Q: What does ωB97M-V//r2SCAN+rVV10 give for the reaction O-H* + Hf(NO3)4 → O-Hf(NO3)3* + HNO3 on methylated amorphous SiO2 as a model for SiOCH, with 2.8 Si–CH3 nm⁻² and 1.4 OH nm⁻² (1.45 nm² cell) (remark: not checked against measurements; one patch of a glass that a learned potential made; other bonds change too; the product isn't quite the equation's; the slab may have a lower form)?
A: The reaction energy (from the separated reactants to the separated products) is -0.17 eV.

Task: estimate the r2SCAN+rVV10 result for the reaction Si-N + NH3 → Si-NH2 + H-N of one molecule with one Si-N bond in hydrogenated amorphous silicon carbonitride (SiCN:H) with 39% H (modelled as Si36N22C28H54) (at one 1.77 Å bond picked as typical, with the attacked Si bonded to 1 N and 3 C, and the leaving N to 3 Si at angles of 113° and 119° to the bond) (remark: this method missed its lab check on reaction energies; the glass is a bond-switching model).
Answer: reaction energy (from the free gas and the empty glass, negative if favourable) 1.17 eV

Q: What does rev-vdW-DF2//r2SCAN+rVV10 give for the reaction H* + H* → H2(g) (recombinative desorption) at neighbouring atoms of two dimers in one row (Si-H and Si-H) on H-covered Si0.5Ge0.5(001)-2×1 (2.46 nm² cell) (remark: not checked against measurements; one random arrangement of the alloy)?
A: The reaction energy (to the separated products) is 2.26 eV, the reaction energy (to the adsorbed products, before desorption) is 2.21 eV and the desorption energy of the gaseous product is 0.05 eV.

Task: estimate the RPBE//r2SCAN+rVV10 result for the ligand transfer F* + Si(CH3)4 → CH3* + SiF(CH3)3, which hands CH3 to the added Al atom (originally bonded to 5 F) on α-AlF3(01-12) with one added AlF3 unit (1.92 nm² cell) (remark: not checked against measurements; the product has a lower form).
Answer: reaction energy (from the separated reactants to the separated products) 0.16 eV and desorption energy of the gaseous product 0.35 eV

Task: estimate the r2SCAN+rVV10//rev-vdW-DF2 result for SiH2N(CH3)2(ads) → N(CH3)2(ads) + SiH2(ads) on ScSi(010) (Sc/Si termination, cell axes c < a < b) (remark: not checked against measurements; the program warned about an electronic state).
Answer: reaction energy (each species adsorbed separately) -0.17 eV

Q: What does r2SCAN+rVV10//rev-vdW-DF2 give for the reaction Ru(acac)(CO)* → Ru(acac)* + CO* on Ru(10-11) (acac: acetylacetonate) (remark: this method puts whole depositions too far uphill; close to its periodic image, so may depend on the cell's size)?
A: The reaction energy (each species adsorbed separately) is 0.18 eV.

Task: estimate the RPBE//rev-vdW-DF2 result for the reaction Ti(N(CH3)2)2Cl* → Ti(N(CH3)2)2* + Cl* on Al-terminated Al3Ti(110) (remark: this method puts whole depositions too far uphill).
Answer: reaction energy (each species adsorbed separately) 0.25 eV

Task: estimate the rev-vdW-DF2 result for the reaction ScI2* + H* → ScI* + HI* on Al/Sc-terminated Al3Sc(111) (remark: this method puts whole depositions too far uphill).
Answer: reaction energy (each species adsorbed separately) 2.61 eV

Task: estimate the RPBE//rev-vdW-DF2 result for *SiHF → *SiF + *H on the Co/Si-terminated CoSi(100) facet (remark: not checked against measurements).
Answer: reaction energy (each species adsorbed separately) 0.18 eV

Task: estimate the r2SCAN+rVV10 result for the reaction Ru(chd)(CO)3 → Ru(chd)(CO)2* + CO (Ru(chd)(CO)3 = tricarbonyl(1,3-cyclohexadiene)ruthenium) at a full inhibitor layer of butanal (bound by butanal → C4H8O*; 0.9 per nm²) on a-Si3N4 surface bearing 4.3 NH2 groups and 4.3 NH groups per nm² (1.16 nm² cell) (remark: not checked against measurements; its edge-sharing tetrahedra may be unusually reactive; one patch of a glass that a learned potential made; the slab has a lower form).
Answer: reaction energy (from the separated reactants to the adsorbed products) 0.20 eV and reaction energy (from the separated reactants to the separated products) 0.44 eV

Q: What does HSE06-D3(BJ)//r2SCAN+rVV10 give for the reaction [C6H5S]* + MoO2Cl2 → Cl* + [C6H5S]MoO2Cl at a full inhibitor layer of benzenethiol (bound by PhSH + OH* → C6H5S* + H2O; 2.7 per nm²), less one molecule per cell, on amorphous Al2O3 with 7.2 OH/nm² (1.11 nm² cell) (remark: not checked against measurements; one patch of a glass that a learned potential made; the slab has a lower form)?
A: The reaction energy (from the separated reactants to the adsorbed products) is -1.15 eV and the reaction energy (from the separated reactants to the separated products) is -0.12 eV.

Q: What does r2SCAN+rVV10//rev-vdW-DF2 give for the dissociation of adsorbed NO into adsorbed N and O on Mo(111) (remark: not checked against measurements)?
A: The reaction energy (each species adsorbed separately) is -2.89 eV.

Task: estimate the RPBE//r2SCAN+rVV10 result for the reaction SiMe3Cl → C3H8ClSi* + H* (by C-H scission, with the H going to the surface's N; SiMe3Cl = chlorotrimethylsilane) on pristine TiN(100) (1.16 nm² cell) (remark: not checked against measurements; its electronic state is in doubt).
Answer: reaction energy (from the separated reactants to the adsorbed products) 1.43 eV

Task: estimate the optB88-vdW//rev-vdW-DF2 result for the elementary step Si(CH3)3(OC(CH3)(CHC(CH3)(O)))* → Si(CH3)3* + acac* over Ir(111) (acac: acetylacetonate) (remark: not checked against measurements).
Answer: reaction energy (each species adsorbed separately) 0.04 eV

Task: estimate the RPBE//rev-vdW-DF2 result for the surface reaction Al(C2H5)2Br(a) → Al(C2H5)Br(a) + C2H5(a) over Al-terminated TiAl(110) (γ phase) (remark: this method puts whole depositions too far uphill).
Answer: reaction energy (each species adsorbed separately) -0.23 eV

Q: What does RPBE//r2SCAN+rVV10 give for the reaction CH3* + H* → CH4(g) (recombinative desorption) at two neighbouring atoms of a step's edge (Si-CH3 and Si-H) on otherwise H-covered Si(001)-2×1 with unrebonded SB steps (4.73 nm² cell) (remark: not checked against measurements; a state with two lone dangling bonds may have a lower, spin-polarized form; its electronic state is in doubt)?
A: The reaction energy (to the separated products) is 1.43 eV, the reaction energy (to the adsorbed products, before desorption) is 1.53 eV and the desorption energy of the gaseous product is -0.10 eV.

Task: estimate the RPBE//rev-vdW-DF2 result for the reaction CH3OH* → CH3O* + H* on Al/Co-terminated CoAl(110) (remark: not checked against measurements).
Answer: reaction energy (each species adsorbed separately) -0.87 eV

Q: What does rev-vdW-DF2 give for the reaction Al(N(CH3)2)3Cl* → Al(N(CH3)2)2Cl* + N(CH3)2* on Al/Ni-terminated NiAl(110) (remark: this method puts whole depositions too far uphill)?
A: The reaction energy (each species adsorbed separately) is -0.50 eV.

Q: What does rev-vdW-DF2 give for the reaction Co(CO)3* → Co(CO)2* + CO* on Co/Si-terminated CoSi2(110) (remark: this method puts whole depositions too far uphill)?
A: The reaction energy (each species adsorbed separately) is -0.30 eV.

Task: estimate the r2SCAN+rVV10//rev-vdW-DF2 result for the reaction Ru(cyclo[CCHCHCHCH])(Cp)* → Ru(Cp)* + cyclo[CCHCHCHCH]* on Al-terminated RuAl(100) (remark: this method puts whole depositions too far uphill).
Answer: reaction energy (each species adsorbed separately) 0.15 eV

Task: estimate the optB88-vdW//rev-vdW-DF2 result for the reaction Co(iPr-amd)2* + O* → Co(CH3CH(CH2)NC(CH3)NCH(CH3)CH3)(iPr-amd)* + OH* on Co(0001) (iPr-amd: N,N'-diisopropylacetamidinate) (remark: this method puts whole depositions too far uphill).
Answer: reaction energy (each species adsorbed separately) -0.07 eV

Task: estimate the ωB97M-V//r2SCAN+rVV10 result for the reaction SiH2(g) → SiH2* (addition to dangling bonds; one Si atom bonds to the bare site) at a bare C atom on otherwise H-terminated 4H-SiC(000-1) (a neighbouring C bears H, 0.98 nm² cell) (remark: not checked against measurements; a structure isn't fully relaxed).
Answer: reaction energy (from the separated reactants to the product) -3.33 eV

Task: estimate the HSE06-D3(BJ)//r2SCAN+rVV10 with a ωB97M-V cluster correction result for the etch step (*Ge)GeCl3 → *GeCl + GeCl2(g) (GeCl2 leaving; once the site has reacted with 2 HCl) on Ge(100)-(2×1), with one Cl on each dimer atom (1.28 nm² cell) (remark: r2SCAN+rVV10 missed its lab check on desorption; includes the strain of a crowded layer).
Answer: reaction energy (to the separated products) 0.56 eV and desorption energy of the gaseous product 0.53 eV

Task: estimate the optB88-vdW//rev-vdW-DF2 result for the reaction CHC* → CH* + C* on Pt(111) (remark: not checked against measurements).
Answer: reaction energy (each species adsorbed separately) -0.84 eV

Q: What does rev-vdW-DF2 give for the surface reaction Si3H8* → SiH3SiHSiH3* + H* on the Si-terminated IrSi(011) surface (axes b < a < c) (remark: not checked against measurements; an adsorbate has partly split)?
A: The reaction energy (each species adsorbed separately) is -2.08 eV.

Task: estimate the HSE06-D3(BJ)//r2SCAN+rVV10 result for the reaction O-H* + MoCl5 → O-MoCl4* + HCl at a full inhibitor layer of aniline (bound by aniline + OH* → C6H6N* + H2O; 2.7 per nm²), less one molecule per cell, on amorphous TiO2 with 4.1 OH/nm² (1.46 nm² cell) (remark: not checked against measurements; one patch of a glass that a learned potential made).
Answer: reaction energy (from the separated reactants to the separated products) -0.98 eV

Q: What does rev-vdW-DF2//r2SCAN+rVV10 give for the reaction SiMe2(NMe2)2 → C6H17N2Si* + H* (by C-H scission; SiMe2(NMe2)2 = bis(dimethylamino)dimethylsilane) on bare C54-TiSi2(001) (1.57 nm² cell) (remark: not checked against measurements; other bonds change too; the slab has a lower form)?
A: The reaction energy (from the separated reactants to the adsorbed products) is -0.74 eV.

Task: estimate the RPBE//rev-vdW-DF2 result for the surface reaction AlH3F_ads → AlH2F_ads + H_ads on single-crystal W(110) (remark: this method puts whole depositions too far uphill).
Answer: reaction energy (each species adsorbed separately) -0.23 eV

Task: estimate the rev-vdW-DF2 result for the reaction Al(iPr-amd)(CH3)2* → Al(iPr-amd)(CH3)* + CH3* on Cu(111) (iPr-amd: N,N'-diisopropylacetamidinate) (remark: this method puts whole depositions too far uphill).
Answer: reaction energy (each species adsorbed separately) -0.07 eV

Task: estimate the r2SCAN+rVV10//rev-vdW-DF2 result for the reaction H2* + O* → OH* + H* on Mo/Si-terminated tetragonal MoSi2(110) (remark: not checked against measurements).
Answer: reaction energy (each species adsorbed separately) 0.57 eV

Q: What does RPBE//rev-vdW-DF2 give for the reaction Ru(acac)(CO)* → Ru(CO)* + acac* on Ru/Si-terminated CsCl-type RuSi(110) (acac: acetylacetonate) (remark: this method puts whole depositions too far uphill)?
A: The reaction energy (each species adsorbed separately) is 0.79 eV.

Q: What does r2SCAN+rVV10 give for the reaction [C2H5S]* + HfCl4 → Cl* + [C2H5S]HfCl3 at a full inhibitor layer of ethanethiol (bound by EtSH + OH* → C2H5S* + H2O; 3.3 per nm²), less one molecule per cell, on amorphous HfO2 with 6.7 OH/nm² (1.19 nm² cell) (remark: not checked against measurements; one patch of a glass that a learned potential made)?
A: The reaction energy (from the separated reactants to the separated products) is 0.09 eV.